Simulation summary

| crystal | symmetry | case | theory | V/N [Å3/atom] |
|---|---|---|---|---|
| GeBi4Te7 | P-3m1 | -1% equibiaxial strain in (0001) | rev-vdW-DF2 | 33.0 |